- a free film of α-PbO2-type (Pbcn) TiO2, bare, from bulk and surface energies alone: LDA on r²SCAN+rVV10 geometries (remark: the same calculation in r2SCAN+rVV10 missed its lab check; probably wrong, as the bulk phases come out in the wrong order) thickness above which it is more stable than the rutile (P42/mnm) phase (at that phase's density) 5.1 nm